Calculated properties

At the r2SCAN meta-GGA level, a pair made of Mo substituting for W and H in an interstitial position in 2H-WS$_{2}$ (#194) (2H structure with measured lattice constants, Cs-symmetric defect in charge state +1) shows a mean distance from H to 3 W neighbours (for the defect's H) of 1.850 Å and a net spin moment of 0 μB.